First-principles data

| Crystal | Symmetry | Case | Theory | Remark | Result |
|---|---|---|---|---|---|
| ordered AlSb₀.₁₂₅As₀.₈₇₅ | F4̄3m | Pd-on-Al substitution, an ordered alloy, on the 16e site with 3 As + 1 Sb neighbours at a mean 2.49 Å | r2SCAN with HSE06 band edges | less sure for a partly filled d or f shell; a lower state may be missing | donor level (0/+) above Ev 0.36 eV; donor level (0/+) below Ec 1.29 eV; acceptor level (−/0) above Ev 1.04 eV; acceptor level (−/0) below Ec 0.61 eV |
| hydroxylated rutile SnO₂(110) with 4.7 on-top OH and 4.7 bridging OH per square nanometre | - | reaction O-H* + O-SnBr3* → (O)2SnBr2* + HBr (later ligand exchange; following O-H* + SnBr4 → O-SnBr3* + HBr; the grafted Sn is bonded to one O and one OH of the surface), 1.29 nm² cell | transition-state theory on ωB97M-V//r2SCAN+rVV10 | r2SCAN+rVV10 missed its lab check on barriers; sensitive to the slab's thickness; the products lie above the transition state | log k (base 10, s⁻¹), 100 °C -0.5; log k (base 10, s⁻¹), 200 °C 2.5; log k (base 10, s⁻¹), 300 °C 4.5; log k (base 10, s⁻¹), 400 °C 5.9 |
| TaBr5 adsorbed on Si-terminated TaSi2(10-12) precovered with 6.5 CH3 per nm² | - | 1.53 nm² cell | optB88-vdW//rev-vdW-DF2 | the same calculation in rev-vdW-DF2 missed its lab check on clean surfaces; the surface itself rearranges | adsorption energy (negative values indicate binding) -0.90 eV |
| BN | F4̄3m | Cr-on-B substitution, net spin 3 μB at charge 0 and 4 μB at charge -1 | DD-r2SCAN + one-dimensional multiphonon theory with HSE06 coupling | the carrier changes its orbital on the way; from an extrapolated curve; such values missed their lab check badly, and real capture can be far faster | electron-capture cross section of the 0 charge state at 300 K, direct multiphonon process 1.3e-18 cm² |